Task: estimate the r2SCAN meta-GGA result for CrNbO4 (I-4m2).
Answer: mean density of states in a window of roughly ±0.4 eV centred on EF 0.037 states/eV per atom, spin polarisation of the electronic states near the Fermi level 80.62 % and maximum site-projected spin moment 2.851 μB

Task: estimate the DFT-LDA result for the (11-20) surface of AlBAs2 (R3m) (9.1 Å slab).
Answer: specific surface energy 0.8 J m⁻²

Task: estimate the HSE06@PBE result for a nanosheet of SnGeSSe (Pmc2_1) (3 layers thick) (remark: doubtful).
Answer: ionization energy 5.1 eV

Task: estimate the DFT (PBE) result for the (11-20) surface of RuIr (R-3m) (6.8 Å film).
Answer: mean density of states in a window of roughly ±0.2 eV centred on EF 1.420 states/eV per atom

Task: estimate the RPBE result for the (100) surface of NiPtSi2 (Pmn2_1) (7.0 Å slab).
Answer: mean density of states in a window of roughly ±0.2 eV centred on EF 0.439 states/eV per atom

Task: estimate the DFT (PBEsol) result for the (100) surface of AlGa2Ta (I-4m2) (7.6 Å slab).
Answer: electron work function 4.5 eV

Task: estimate the DFT (PBEsol) result for the (100) surface of TiSiGe (C2/m) (20.6 Å film).
Answer: specific surface energy 1.6 J m⁻²

Q: What does DFT (PBEsol) give for a gallium atom occupying a germanium lattice site (site 2 of 2) in Zr3Ge3N8 (C2) (1 in every 6 substituted)?
A: The energy of substitution is 0.6 eV.

Task: estimate the DFT (PBE) result for a carbon atom occupying a nitrogen lattice site (next to 4 Hf and 2 Ti) in TiHfN (Cmmm) (1 in every 8 substituted).
Answer: energy of substitution 1.8 eV

Q: What does vdW-DF-cx give for the (10-10) surface of AlN (16.2 Å slab)?
A: The calculated electronic band gap is 2.8 eV.
As measured, bulk AlN (2H, P63mc) has a band gap of 6.2 eV (300 K).

Task: estimate the SCAN result for PbBrI (P3m1).
Answer: calculated min. direct gap 2.661 eV

Q: What does PET-OMat-S (machine-learned potential) give for neutral argon in an interstitial position in AgLa3SiS7 (P6_3) (supercell size: 24 atoms, reference: pure elements)?
A: The energy of formation is 3.0 eV.

Q: What does r2SCAN+rVV10 give for Ga3AlY2N6 (P1) (remark: doubtful: it includes the strain energy of another functional's geometry)?
A: The enthalpy of formation is -1.2 eV atom⁻¹.

Task: estimate the DFT (PBEsol) result for Hf substituting for Y in YScInN3 (Imm2) (1 in 5).
Answer: energy of substitution -0.1 eV

Q: What does DFT (PBEsol) give for CuPt-ordered InGaP2 (R3m)?
A: The calculated largest gap near EF is 0.658 eV and the calculated energy separation between the highest filled and lowest empty states is 0.658 eV.
Experiment gives InGaP2 (R3m) a band gap of 1.85 eV (CuPt-ordered, 298 K, ordered alloy, smallest gap observed).

Q: What does r2SCAN meta-GGA give for a neutral C vacancy in Ti3AlC (Pm-3m) (35-atom cell, from the pure elements) (remark: doubtful: it includes the strain energy of another functional's geometry)?
A: The energy of formation is 2.4 eV.